Within LAK on r²SCAN geometries, a Ga atom (bonded to 4 O; 3.47 Å from the defect) at interstitial H (charge +1; as a hydroxyl; nearest metals Ga at 2.6 Å, Zn at 2.7 Å, In at 2.7 Å, In at 3.0 Å and In at 3.0 Å) in a-InGaZnO4 model prepared by cooling at 270 K/ps (remark: such values missed their lab check; a learned potential made the glass; includes a lasting rearrangement of the glass) is found to have a NQCC C_Q for Ga-71 of 9.4 MHz.